DFT results

1. Co₂PdNi₂ in R3̄m: PET-OMat-S (machine-learned potential) single-crystal elastic constant C44 69.85 GPa, VRH Poisson's ratio 0.303, longitudinal sound speed in the polycrystalline material 5.666 km/s, transverse sound velocity vt of the polycrystalline aggregate 3.011 km/s, elastic Debye temperature θD 439.2 K
2. VRhNiZn in P4mm: PET-OMat-S (machine-learned potential) single-crystal elastic constant C44 101.2 GPa, VRH Poisson's ratio 0.351, longitudinal sound speed in the polycrystalline material 5.243 km/s, transverse sound velocity vt of the polycrystalline aggregate 2.511 km/s, elastic Debye temperature θD 357.6 K
3. Ba₃CaRh₈In₄ in R3̄m: SevenNet-l3i5 (machine-learned potential) single-crystal elastic constant C44 4.34 GPa, highest Γ-point phonon frequency of the simulation cell 218.6 cm^-1, mixing energy relative to BaRh₂In and CaRh₂In in the R3̄m structure 9.223 meV/atom, VRH Poisson's ratio 0.388
4. Tl₂HgSnTe₄ in I4̄2m: PBEsol single-crystal elastic constant C44 15.44 GPa, VRH Poisson's ratio 0.275, longitudinal sound speed in the polycrystalline material 2.337 km/s, transverse sound velocity vt of the polycrystalline aggregate 1.302 km/s, elastic Debye temperature θD 137.1 K
5. LaIn₆ in P4/nbm: PBEsol single-crystal elastic constant C44 31.45 GPa, VRH Poisson's ratio 0.277, longitudinal sound speed in the polycrystalline material 3.466 km/s, transverse sound velocity vt of the polycrystalline aggregate 1.926 km/s, elastic Debye temperature θD 213.7 K
6. RbLiSnCl₆ in P312: SevenNet-l3i5+D3(BJ) (machine-learned potential) single-crystal elastic constant C44 9.09 GPa, VRH Poisson's ratio 0.310, longitudinal sound speed in the polycrystalline material 3.083 km/s, transverse sound velocity vt of the polycrystalline aggregate 1.619 km/s, elastic Debye temperature θD 175.4 K
7. Sr₂Au₃Al₆ in P6̄2m: PET-OMAD-S (machine-learned potential) single-crystal elastic constant C44 34.09 GPa, VRH Poisson's ratio 0.315, longitudinal sound speed in the polycrystalline material 4.035 km/s, transverse sound velocity vt of the polycrystalline aggregate 2.098 km/s, elastic Debye temperature θD 253.9 K
8. Al₄NPAs₂ in I4̄2m: PBEsol single-crystal elastic constant C44 65.50 GPa, highest Γ-point phonon frequency of the simulation cell 563.7 cm^-1, VRH Poisson's ratio 0.280, Vickers hardness predicted by an empirical model 7.534 GPa, longitudinal sound speed in the polycrystalline material 6.904 km/s, transverse sound velocity vt of the polycrystalline aggregate 3.819 km/s
9. RhCu₄Al₅ in P4/m: PET-MAD-S 1.6 (machine-learned potential) single-crystal elastic constant C44 94.68 GPa, VRH Poisson's ratio 0.327, longitudinal sound speed in the polycrystalline material 5.598 km/s, transverse sound velocity vt of the polycrystalline aggregate 2.840 km/s, elastic Debye temperature θD 403.5 K
10. Sc3Pt2 in P-3m1: SevenNet-l3i5 (machine-learned potential) single-crystal elastic constant C44 24.04 GPa, VRH Poisson's ratio 0.375, longitudinal sound speed in the polycrystalline material 3.751 km/s, transverse sound velocity vt of the polycrystalline aggregate 1.677 km/s, elastic Debye temperature θD 203.9 K
11. Na₃LiB₄C₄ in P6̄m2: r2SCAN single-crystal elastic constant C44 46.35 GPa, VRH Poisson's ratio 0.187
12. BaMg₂AuSi in I4mm: PET-OMat-S (machine-learned potential) single-crystal elastic constant C44 27.56 GPa, VRH Poisson's ratio 0.281, longitudinal sound speed in the polycrystalline material 3.779 km/s, transverse sound velocity vt of the polycrystalline aggregate 2.085 km/s, elastic Debye temperature θD 236.9 K
13. Cu₄MnSe₄ in I4̄2m: PET-OMat-S (machine-learned potential) single-crystal elastic constant C44 25.26 GPa, VRH Poisson's ratio 0.342, longitudinal sound speed in the polycrystalline material 3.945 km/s, transverse sound velocity vt of the polycrystalline aggregate 1.932 km/s, elastic Debye temperature θD 238.9 K
14. Ru₉Ir in P6̄m2: GFN1-xTB (tight binding) single-crystal elastic constant C44 117.2 GPa, VRH Poisson's ratio 0.233
15. Co₇Ni₂ in P3̄1m: EAM (force field) single-crystal elastic constant C44 60.09 GPa, VRH Poisson's ratio 0.344, longitudinal sound speed in the polycrystalline material 5.994 km/s, transverse sound velocity vt of the polycrystalline aggregate 2.921 km/s, elastic Debye temperature θD 432.6 K
16. BaSrTl₂I₆ in R3: PBEsol single-crystal elastic constant C44 4.06 GPa, VRH Poisson's ratio 0.411, longitudinal sound speed in the polycrystalline material 1.965 km/s, transverse sound velocity vt of the polycrystalline aggregate 0.765 km/s, elastic Debye temperature θD 71.26 K
17. Co8NiAg in P3m1: PET-OMat-S (machine-learned potential) single-crystal elastic constant C44 55.32 GPa, VRH Poisson's ratio 0.311
18. Ti₂Mo₂Ru in I4/mmm: PET-MAD-S 1.6 (machine-learned potential) single-crystal elastic constant C44 68.21 GPa, VRH Poisson's ratio 0.285, longitudinal sound speed in the polycrystalline material 5.729 km/s, transverse sound velocity vt of the polycrystalline aggregate 3.142 km/s, elastic Debye temperature θD 418.9 K
19. Cd₃HgZnS₅ in R3m: PET-MAD-S 1.6 (machine-learned potential) single-crystal elastic constant C44 14.33 GPa, VRH Poisson's ratio 0.377, longitudinal sound speed in the polycrystalline material 3.963 km/s, transverse sound velocity vt of the polycrystalline aggregate 1.758 km/s, elastic Debye temperature θD 203.9 K
20. CaIrPtSi₂ in P4/nmm: PET-OMAD-S (machine-learned potential) single-crystal elastic constant C44 53.97 GPa, VRH Poisson's ratio 0.326, longitudinal sound speed in the polycrystalline material 4.817 km/s, transverse sound velocity vt of the polycrystalline aggregate 2.449 km/s, elastic Debye temperature θD 319.6 K
21. Ti4GaSn in P-6m2: PET-OMAD-S (machine-learned potential) single-crystal elastic constant C44 54.50 GPa, VRH Poisson's ratio 0.304, longitudinal sound speed in the polycrystalline material 5.604 km/s, transverse sound velocity vt of the polycrystalline aggregate 2.975 km/s, elastic Debye temperature θD 387.0 K
22. Ba₂ScTiO₆ in Fm3̄m: r2SCAN single-crystal elastic constant C44 82.24 GPa, maximum spin magnetic moment on a single atom 0.180 Bohr magnetons, VRH Poisson's ratio 0.263, longitudinal sound speed in the polycrystalline material 6.851 km/s, transverse sound velocity vt of the polycrystalline aggregate 3.884 km/s, elastic Debye temperature θD 538.2 K
23. Ca₆Sn₂O in P3̄m1: PBEsol single-crystal elastic constant C44 20.45 GPa, VRH Poisson's ratio 0.218, longitudinal sound speed in the polycrystalline material 4.709 km/s, transverse sound velocity vt of the polycrystalline aggregate 2.828 km/s, elastic Debye temperature θD 316.0 K
24. FeCu4Pd4 in I4/mmm: EAM (force field) single-crystal elastic constant C44 65.73 GPa, highest Γ-point phonon frequency of the simulation cell 224.0 cm^-1, VRH Poisson's ratio 0.374, longitudinal sound speed in the polycrystalline material 4.447 km/s, transverse sound velocity vt of the polycrystalline aggregate 1.992 km/s, elastic Debye temperature θD 282.3 K